PET-MAD-S 1.6 (machine-learned potential) run on monoclinic F8InPd2 (C2/m), neutral H interstitial defect (H_{i}), 33-atom host supercell, chemical potentials taken from the elemental phases finished: formation energy = -0.52 eV
OFR2 run on tetragonal MoTa8 (I4/mmm), neutral N interstitial defect (N_{i}), 27-atom host supercell, chemical potentials taken from the elemental phases (remark: doubtful: it includes the strain energy of another functional's geometry) finished: formation energy = -2.90 eV
r²SCAN run on rhombohedral Ni7V6 (R-3m), neutral vacant Ni site (Va_{Ni}) (6-fold site), 52-atom simulation cell, Ni-rich chemical potentials finished: formation energy = 1.88 eV
MACE-MPA-0 (machine-learned potential) run on trigonal Co8MoNb3 (P3m1), neutral vacant Nb site (VNb) (next to 12 Co, 1 Mo and 3 Nb), 36-atom host supercell, chemical potentials taken from the elemental phases finished: formation energy = 2.96 eV
PBEsol run on tetragonal SnTaTi2 (P4/mmm), neutral Ta antisite on the Ti site (TaTi), 32-atom host supercell, chemical potentials taken from the elemental phases finished: formation energy = 0.38 eV
PBEsol run on MgRh4NiIn2 (P4/mmm), neutral Ni vacancy, 32-atom cell, from the pure elements finished: formation energy = 1.46 eV
PET-MAD-S 1.6 (machine-learned potential) run on tetragonal CTa (I4/mmm), neutral vacant C site (VC), C-rich chemical potentials, 32 atoms per supercell, biaxial ε_∥ = -1.6% in (001) finished: formation energy = 0.50 eV
PET-MAD-S 1.6 (machine-learned potential) run on monoclinic Ag2GeIn2Se6 (Cc), neutral vacant Ag site (VAg) (site 1 of 2), 44-atom host supercell, chemical potentials taken from the elemental phases finished: formation energy = 0.64 eV
PET-OMAD-S (machine-learned potential) run on monoclinic P2Se4Zr5 (C2/m), neutral vacant Se site (VSe) (3-fold site), 33-atom host supercell, chemical potentials taken from the elemental phases (remark: doubtful: it includes the strain energy of another functional's geometry) finished: formation energy = 2.46 eV
PET-OMat-S (machine-learned potential) run on HfMoGe (P31m), neutral Ge vacancy (next to 3 Hf and 6 Mo), 27-atom cell, from the pure elements finished: formation energy = 3.19 eV
r²SCAN run on monoclinic ordered Mg0.625Zn0.375O (P2/m), neutral vacant Mg site (VMg) (site 2 of 3), 32-atom host supercell, chemical potentials taken from the elemental phases finished: formation energy = 8.78 eV
OFR2 run on cubic GePdTe (P213), neutral Te antisite on the Ge site (TeGe), 24-atom host supercell, chemical potentials taken from the elemental phases (remark: doubtful: it includes the strain energy of another functional's geometry) finished: formation energy = -0.02 eV
r²SCAN+rVV10 run on monoclinic CdMgSSe (Pm), neutral vacant Cd site (VCd) (next to 1 S and 3 Se), 32-atom host supercell, chemical potentials taken from the elemental phases (remark: doubtful: it includes the strain energy of another functional's geometry) finished: formation energy = 3.98 eV
PBEsol run on orthorhombic NiPS (Pca21), neutral S antisite on the P site (SP), 24-atom host supercell, chemical potentials taken from the elemental phases finished: formation energy = 0.40 eV
PBEsol run on tetragonal La5Mg4Sr (P4/mmm), neutral Mg antisite on the La site (MgLa) (13-fold site), 40-atom host supercell, chemical potentials taken from the elemental phases (remark: doubtful) finished: formation energy = 0.04 eV
r²SCAN run on MgYHgTl (F-43m), neutral Mg vacancy, 32-atom cell, from the pure elements finished: formation energy = 1.04 eV
SevenNet-l3i5 (machine-learned potential) run on tetragonal C4OZr8 (P-4m2), neutral vacant C site (VC) (site 1 of 3), 26-atom host supercell, chemical potentials taken from the elemental phases finished: formation energy = 2.20 eV
r²SCAN run on tetragonal AlCuTi (I4mm), neutral vacant Cu site (VCu), 27-atom host supercell, chemical potentials taken from the elemental phases finished: formation energy = 1.19 eV
N12 run on orthorhombic AgBa2Zn3 (Fmmm), neutral interstitial Zn (Zn_{i}), 24-atom host supercell, chemical potentials taken from the elemental phases (remark: doubtful: it includes the strain energy of another functional's geometry) finished: formation energy = 0.80 eV
MACE-MPA-0 (machine-learned potential) run on tetragonal CaNRhSi (P4/nmm), neutral N antisite on the Si site (NSi), 32-atom host supercell, chemical potentials taken from the elemental phases finished: formation energy = 3.12 eV
r²SCAN run on monoclinic HfN7Zr6 (C2/m), neutral vacant Zr site (VZr) (site 1 of 3), 28-atom host supercell, chemical potentials taken from the elemental phases finished: formation energy = 2.65 eV
HSE06 run on trigonal As2Sb2TiZr3 (P3m1), neutral Ti antisite on the Sb site (TiSb) (next to 3 Ti and 3 Zr), 32-atom host supercell, chemical potentials taken from the elemental phases (remark: doubtful: it includes the strain energy of another functional's geometry) finished: formation energy = 3.68 eV
TPSS run on layered LiO2Rh (R-3m), neutral vacant Rh site (VRh), 28-atom host supercell, chemical potentials taken from the elemental phases (remark: doubtful: it includes the strain energy of another functional's geometry) finished: formation energy = 0.85 eV
HSE06 run on BaSi6 (Cmcm), neutral Si interstitial, 28-atom cell, Si-rich (remark: doubtful: it includes the strain energy of another functional's geometry) finished: formation energy = 2.46 eV
r²SCAN run on tetragonal Ca2Cu4Ge3Zn (P-4m2), neutral C interstitial defect (C_{i}), 30-atom host supercell, chemical potentials taken from the elemental phases finished: formation energy = 3.04 eV
rev-vdW-DF2 run on monoclinic HfS8SnTi2 (P2/m), neutral vacant S site (VS) (next to 2 Sn and 1 Ti), 24-atom host supercell, chemical potentials taken from the elemental phases finished: formation energy = 1.31 eV
r²SCAN+D3(BJ) run on orthorhombic S8TaW3 (Imm2), neutral vacant W site (VW) (site 2 of 2), 24-atom host supercell, chemical potentials taken from the elemental phases finished: formation energy = 5.37 eV
LDA run on cubic Ca6Se8Zr (Fm-3m), neutral vacant Se site (VSe) (6-fold site), 30-atom host supercell, chemical potentials taken from the elemental phases (remark: doubtful: it includes the strain energy of another functional's geometry) finished: formation energy = 4.66 eV
HSE06 run on Mg2Zr2Ti (I4/mmm), neutral Zr interstitial, 65-atom cell, from the pure elements (remark: doubtful: it includes the strain energy of another functional's geometry) finished: formation energy = 3.10 eV
HSE06 run on trigonal Cl2Cu3H6O6Zn (P-3m1), neutral vacant H site (VH), 36-atom host supercell, chemical potentials taken from the elemental phases (remark: doubtful: it includes the strain energy of another functional's geometry) finished: formation energy = 3.16 eV
HSE06 run on hexagonal Br2H12Sr7 (P-6), neutral vacant H site (VH) (14-fold site), 63-atom host supercell, chemical potentials taken from the elemental phases finished: formation energy = 1.20 eV
SG4 run on In5PAsSb3 (Imm2), neutral Sb vacancy (site 1 of 3), 30-atom cell, from the pure elements (remark: doubtful: it includes the strain energy of another functional's geometry) finished: formation energy = 2.12 eV